First-principles data

[RPBE//r2SCAN+rVV10] bare cubic TaN(100), distorted, reaction MoO2Cl2 → MoOCl2* + O*, 1.54 nm² cell (remark: not checked against measurements; a structure isn't fully relaxed; its electronic state is in doubt; other bonds change too; the ideal slab's distortion is peculiar to this cell; the product is barely a minimum): ΔE, separated reactants → adsorbed products = -3.03 eV
[optB88-vdW//rev-vdW-DF2] Rh–CH3C(O)CHC(CH2)O bond cleavage in adsorbed Rh(CH3C(O)CHC(CH2)O) on Rh(111), with both fragments staying adsorbed (remark: this method puts whole depositions too far uphill): energy of reaction with all species adsorbed separately = 0.41 eV
[DFT-r2SCAN] C vacancy near the interface of SiO2 on the (0001) and (000-1) faces of 4H-SiC, 1.3 Å into the 4H-SiC from interface 1, the Si face, (0001), of 4H-SiC against SiO2, at a site bonded to 4 Si, Fermi level at the VBM of 4H-SiC, against graphite (remark: one site in one model; not checked against measurements): E_f (q = -1) = 6.98 eV, E_f (q = -2) = 9.32 eV
[ωB97M-V//ωB97X-D3(BJ)] gaseous Mo(C2H4)(CO)3⁺, doublet, cation of: tricarbonyl(ethylene)molybdenum: electronic energy of the S = 3/2 state relative to the S = 1/2 state = 0.23 eV
[DFT (LDA)] anatase TiO2 with 1 Be for Ti and 2 interstitial H in 16 formula units, lowest arrangement found, stress-free, space group P1, the ideal anatase cell's axes a ≤ b (remark: not checked against measurements; includes local shifts around the defects): mean polar off-centring of titanium along the a axis = 0.002 Å, b component of the average Ti polar displacement = 0.011 Å, site-averaged Ti polar displacement δ_c = 0.007 Å, polarization estimated from nominal ionic charges = 7.5 μC/cm²
[r2SCAN+rVV10] tetragonal (P4mm) BaTiO3(001) sandwiched between short-circuited Pd(001) electrodes, 17 cation planes thick, ending in BaO, fcc Pd strained to fit the film, abrupt single-domain model, planes counted from the interface that the polarization points away from (remark: not checked against measurements): out-of-plane polar shift between the cation and anion sublattices at cation layer 13 = 0.11 Å, out-of-plane polar shift between the cation and anion sublattices at cation layer 14 = 0.13 Å, out-of-plane polar shift between the cation and anion sublattices at cation layer 15 = 0.11 Å, out-of-plane polar shift between the cation and anion sublattices at cation layer 16 = 0.13 Å, out-of-plane polar shift between the cation and anion sublattices at cation layer 17 = 0.11 Å
[r2SCAN+rVV10//rev-vdW-DF2] bond scission of adsorbed BH2 that gives BH* and H* on nickel (111) (remark: the same calculation in rev-vdW-DF2 missed its lab check): forward activation barrier from the adsorbed reactant = 0.18 eV
[transition-state theory on RPBE//r2SCAN+rVV10] hydroxylated monoclinic ZrO2(001), with 7.5 bridging OH per nm², reaction O-H* + MoO2Cl2 → O-MoO2Cl* + HCl (first ligand exchange), 1.07 nm² cell (remark: r2SCAN+rVV10 missed its lab check on barriers): log10 of the reaction rate per free site in s⁻¹ from the gas at 1 Torr and 400 °C = -7.1, log₁₀ of the first-order rate constant for reaction from the adsorbed state, in s⁻¹, at 100 °C = -2.6, log₁₀ of the first-order rate constant for reaction from the adsorbed state, in s⁻¹, at 200 °C = 0.9, log₁₀ of the first-order rate constant for reaction from the adsorbed state, in s⁻¹, at 300 °C = 3.3, log₁₀ of the first-order rate constant for reaction from the adsorbed state, in s⁻¹, at 400 °C = 4.9
[PBE0-D3(BJ)/SMD//B3LYP-D4] HF-mediated Si–N bond cleavage in the Si(NH2)2F-NH2 cluster model of SiN_x in water, 3 further explicit waters, etchant at 1 mol/L, associative path (remark: this method missed its lab check; ωB97M-V's Si-N barriers are far below those from measured etch rates): largest free energy barrier at 25 °C measured from the reactants or any preceding minimum = 30.4 kJ/mol, decadic logarithm of the Eyring–Polanyi rate per bond in s⁻¹ at 25 °C with etchant at 1 mol dm⁻³ = 7.5
[r2SCAN+rVV10] H/Si(100)-(2×1) with H-Si-Si-H dimers, etch step (*Si)2(*SiH)SiH + HCl(g) → (*Si)2SiHCl + *SiH2 (HCl breaking the Si-Si dimer bond; biaxially strained by -2%), 1.14 nm² cell (remark: its k-points omit Γ, so the gap may be too wide): energy of the highest occupied state of the initial slab, referenced to vacuum = -5.05 eV, slab LUMO energy vs. vacuum before the reaction step = -3.39 eV
[r2SCAN on r2SCAN+rVV10 geometries] α-quartz SiO2(0001) surface at a geminal hydroxyl coverage of 9.7 nm⁻², O atom (bonded to O and Si of the surface) of reacted atomic O (turned into HO2 (with OH from the slab, on Si)), coverage 0.70 per nm² (remark: other products may be lower; less sure, as electrons probably drifted into a level that the hole pulls down): Bader charge of O with the core hole (hole charge included) = -0.42 e, Bader electrons gained by the adsorbate upon core-hole creation (overestimates the charge transfer) = 0.61
[transition-state theory on RPBE with r2SCAN+rVV10's prefactor] a single Ru adatom on Ta(110) with Si in a quarter of its top layer (remark: not checked against measurements; a lower route may have been missed; the added element's arrangement is assumed): hopping rate per path in the easiest direction at 25 °C = 2.6e-09 s⁻¹, hopping rate per path in the easiest direction at 100 °C = 4.8e-05 s⁻¹, hopping rate per path in the easiest direction at 250 °C = 3.4 s⁻¹, hopping rate per path in the easiest direction at 400 °C = 1700 s⁻¹
[DFT-r2SCAN] non-crystalline In-Zn oxide of metal composition In:Zn = 2:1, O atom (bonded to 2 In and 1 Zn; 2.77 Å from the defect) at an O vacancy holding one H (charge -1; as H on metal; the missing O was bonded to 3 In and 1 Zn; nearest metals In at 1.8 Å, In at 2.0 Å, Zn at 2.1 Å, In at 3.2 Å and In at 3.4 Å) (remark: not checked against measurements; a learned potential made the glass; it may ionize in a larger cell; metals trap two of the electrons, and in HSE06 such forms are almost never as stable as charge +1; includes a lasting rearrangement of the glass; without the cell's charged background, about 0.2 eV higher per unit of positive charge; with the core hole its sign may differ): initial-state chemical shift of the O 1s binding energy from its mean in the defect-free film = 0.15 eV, initial-state O 1s core-level shift (CLS) from the same atom's binding energy in the pristine structure = 0.08 eV
[rev-vdW-DF2] Ti(N(CH3)2)2 adsorbed on Si-terminated TiSi(210) (axes b < c < a): intra-adsorbate Ti–H bond length = 2.14 Å
[ωB97M-V without VV10//ωB97X-D3(BJ)] gaseous AlMe2(PH3), name: dimethyl(phosphine)aluminium: dipole moment μ = 2.95 D
[B2GP-PLYP-D3(BJ)//ωB97X-D3(BJ)] gas-phase DEA reaction HfOCl + e⁻ → HfO + Cl⁻ (remark: not checked against measurements): thermodynamic threshold (T = 0 K) = 0.76 eV
[optB88-vdW//PBE0-D3(BJ)] gas-phase reaction BH2OH → BH2O + H (remark: not checked against measurements): ΔH_rxn at 298 K = 389.3 kJ/mol
[B3LYP-D4/C-PCM with no outer waters] [Ta(C5HF6O2)(OH)4]⁰(aq), distorted octahedral, singlet, ligand bound by 2 carbonyl O; ligand, in any protonation state: hexafluoroacetylacetonate: harmonic frequency of the highest-energy normal mode = 3824 cm⁻¹
[rev-vdW-DF2//r2SCAN+rVV10] amorphous HfO2 with 6.7 OH per nm², reaction O-H* + MoCl5 → O-MoCl4* + HCl at a full inhibitor layer of butylphosphonic acid (bound by BuPO3H2 + OH* → PC4H10O3* + H2O; 3.3 per nm²), 1.19 nm² cell (remark: not checked against measurements; a higher saddle may lie on the way; an unconfirmed saddle; one patch of a glass that a learned potential made): TS energy relative to separated reactants = 0.48 eV, E_a from the adsorbed state = 1.00 eV, change in transition-state energy on inhibition, inhibited minus uninhibited, most favourable site on each surface = 2.12 eV
[DFT-r2SCAN] amorphous In-Ga-Zn-O (In:Ga:Zn = 2:1:1), Zn atom (neighbours O at 1.92, 1.94 and 2.04 Å; nearest metal Ga at 2.62 Å; 4.61 Å from the defect) at an O vacancy holding one H (charge 0; as H on metal; the missing O was bonded to 3 In and 1 Ga; nearest metals In at 1.8 Å, In at 2.4 Å, Ga at 2.5 Å, In at 3.5 Å and In at 3.6 Å) (remark: a learned potential made the glass; this form is never the stable one in HSE06): integrated s spin density within the atom's PAW sphere = 0.059 electrons, p contribution to the atom's net spin in its projector augmented-wave (PAW) sphere = 0.069 electrons, d-orbital spin population in the atom's PAW sphere = 0.011 electrons
[DFT-r2SCAN] Au3Cd in Pm-3m, r2SCAN structure: specific Sharvin conductance, (001) plane = 0.835 ×10¹⁵ S/m², specific Sharvin conductance, (110) plane = 0.876 ×10¹⁵ S/m², specific Sharvin conductance, (111) plane = 0.849 ×10¹⁵ S/m²
[PBE0-D3(BJ)//ωB97X-D3(BJ)] gas-phase dissociation In(hmds) → In + hmds, hmds: bis(trimethylsilyl)amido (remark: not checked against measurements): BDE at 0 K = 3.39 eV
[PBE0-D3(BJ)//ωB97X-D3(BJ)] gaseous AlFCl, name: chlorofluoroaluminium (remark: not checked against measurements): vertical ionisation energy (VIE) = 9.26 eV, vertical electron affinity = 1.68 eV, adiabatic electron affinity = 2.09 eV, vertical electron detachment energy of the anion = 2.54 eV
[RPBE//r2SCAN+rVV10] otherwise H-covered Ge(110), reaction AsH3(g) → AsH2* + H* (dissociative adsorption) at two bonded surface atoms (bare Ge and bare Ge), 1.36 nm² cell (remark: not checked against measurements): reactant adsorption energy (negative if bound) = 0.02 eV, ΔE_rxn from the separated reactants to the product = -0.93 eV